DFT results

Ni2Al3 [P-3m1], Zn diffusion via vacancies, substitutional on the Ni site, paired with V_Ni by RPBE on r2SCAN geometries (remark: not checked against measurements) → binding energy of the solute–vacancy pair (positive values mean binding) 0.11 eV
free-standing (-111) slab of monoclinic (P21/c) HfO2 with 6 cation layers, p(2×1), clean surfaces, 2 Y on Hf sites plus 1 O vacancy per 87 Å², dopants one cation layer below the surface by PBEsol on r2SCAN+rVV10 geometries (remark: not checked against measurements; includes a move of the O vacancy to the surface) → solution energy with chemical potentials set by bixbyite-type Y2O3 and m-HfO2 0.515 eV per Y, ΔE_vac(doped) − ΔE_vac(undoped) with ΔE_vac taken as dopant-side face minus far face -0.32 eV
F/a-Al2O3 at 7.2 F atoms nm⁻², C atom (bonded to H and 2 C, and to Al of the surface) of intact adsorbed MgCp2, θ = 0.90 nm⁻² by r2SCAN on r2SCAN+rVV10 geometries (remark: one small patch, and a learned potential made the glass; the surface is metastable, as it has a lower form; partly dissociated, with a bond stretched by over 18%; a bond of the surface opens) → ground-state Bader charge of C -0.59 e, Bader charge on C in the core-hole state, including the charge of the hole -1.46 e, ΔN_Bader of the adsorbate (core-hole state minus ground state, overestimates charge transfer) 0.13
nickel disilicide [Fm-3m], Sn diffusion via vacancies, at a Si lattice site with a paired Si vacancy, rich limits bounded by the pure elements or by spontaneously forming vacancies, no competing compounds included by r2SCAN (remark: this method missed its lab check; an upper bound; diffusion in real samples may be far faster) → activation energy for diffusion including vacancy formation in the nickel-rich limit 1.00 eV, activation energy for diffusion including vacancy formation in the silicon-rich limit 1.17 eV
reaction Ru(Me-amd)2(CO)2(g) + 1/3 O3(g) → Ru(s) + 2 CH3NC(CH3)NCH2(g) + 2 CO(g) + H2O(g), Me-amd: N,N'-dimethylacetamidinate by optB88-vdW//rev-vdW-DF2 (remark: this method missed its lab check, putting depositions too far uphill) → reaction energy (electronic) 1.80 eV, Δ_rG at 200 °C, p_i = 1 bar for every gas -1.15 eV, Δ_rG at 300 °C, p_i = 1 bar for every gas -1.70 eV, Δ_rG at 400 °C, p_i = 1 bar for every gas -2.25 eV
hydrolytic ring opening of the silicon nitride model cluster SiF2NH(SiH2NH)3 at the Si–N bond of SiF2-NH with H3PO4 assistance in aqueous solution, 1 M etchant, 3 more waters treated explicitly, associative channel by ωB97M-V/SMD//B3LYP-D4 (remark: this method missed its lab check; the change with temperature is unreliable; ωB97M-V's Si-N barriers are far below those from measured etch rates) → Δ‡G at 80 °C (greatest increase from the reactants or any preceding local minimum) 80.4 kJ mol⁻¹, common logarithm of the transition-state theory (TST) rate per bond per second in 1 molar etchant at 80 °C 1.0, Δ‡G at 160 °C (greatest increase from the reactants or any preceding local minimum) 80.8 kJ mol⁻¹, common logarithm of the transition-state theory (TST) rate per bond per second in 1 molar etchant at 160 °C 3.2
IrAl [Pm-3m], Ni diffusion via vacancies, substitutional on the Ir site, paired with V_Ir by PBEsol on r2SCAN geometries (remark: the same calculation in r2SCAN missed its lab check; may not be converged with the cell's size; an upper bound) → extrinsic diffusion activation energy (fixed vacancy concentration) 4.55 eV
hydroxylated monoclinic HfO2(-111), with 2.3 terminal OH and 2.3 bridging OH per nm², Cl atom (bonded to Ga) of intact adsorbed GaCl3, coverage 0.76 per nm² by HSE06 ΔSCF on r2SCAN+rVV10 geometries (remark: its lab check passed, but had no case like this) → BE(Cl 2p3/2) relative to E_vac of the surface prior to adsorption (single-line experimental calibration) 204.02 eV
α-cristobalite SiO2(101) slab bearing 4.9 single silanols (≡Si-OH) per square nanometer of surface, band of the antisymmetric O-H stretch of hydrogen-bonded OH2 bonded to La (one mode per cell) at the reacting site before the step La-O-H* + HfCl4 → La-O-HfCl3* + HCl (earlier: LaCp3 binds at O-H and loses Cp as CpH, then H2O replaces the grafted group's Cp with OH, releasing CpH (twice)), slab model with a cell area of 1.6 nm² by rev-vdW-DF2 (remark: such values missed their lab check in r2SCAN+rVV10; other bonds also changed, which the equation doesn't show) → harmonic normal-mode frequency 3545 cm-1
Ir(111)-(2×2)-O (θ = 1/4, fcc sites), F atom (bonded to C, and to Ir of the surface) of intact adsorbed CF3, θ = 0.98 nm⁻² by r2SCAN+rVV10 (remark: a bond of the surface opens) → F-C bond distance 1.46 angstrom, length of the F-Ir bond to the substrate 2.34 angstrom, height relative to the topmost heavy atom of the surface before adsorption 1.1 angstrom
cubic yttrium sesquioxide [Ia-3], O vacancy adjacent to Y-site Ge, charge -2, spin 1/2, on the Y site with 6 O at a mean 2.28 Å, about C1 symmetry, nucleus: Ge with 1 O at 1.93 Å and 1 Y at 2.94 Å, part of the defect and with the most spin by r2SCAN on HSE06 geometries → ⁷³Ge quadrupolar coupling constant 107 MHz, net unpaired spin inside the atomic Voronoi polyhedron 0.617 electrons
monocation [Bi(H3SiO4)2(H2O)3]⁺ in water solution, roughly square pyramidal, singlet, ligand bound by 2 O, protonated at O ×6; ligand, in any protonation state: silicate by B3LYP-D4/C-PCM with 12 explicit outer waters (remark: a structure keeps a stray imaginary mode) → average Bi–O(ligand) bond length 2.141 angstrom, Bi–water bond distance (avg.) 2.523 angstrom, H-bond count with outer waters (solute as donor) 9, number of hydrogen bonds donated to the solute by outer-shell water molecules 5